crystal & space group & system & method & result \\
\hline
HfAg$_{2}$In & P2/m, No. 10 & - & PBEsol & mean distance between the hafnium site and the 14 closest atoms 3.080 Å \\
α-MoB & - & [110]–[001] shear strain: +2.25% & HSE06 & electronic DOS in a window of about ±0.2 eV centered on the Fermi energy 0.260 states/eV per atom; total energy per atom referenced to zero strain 3.849 meV atom⁻¹; shearing stress 5.431 GPa \\